{"compound": "Ca-Ni-Ga compound CaNiGa2", "space_group": "Cmcm, no. 63", "method": "r2SCAN meta-GGA", "bulk modulus [GPa]": 67}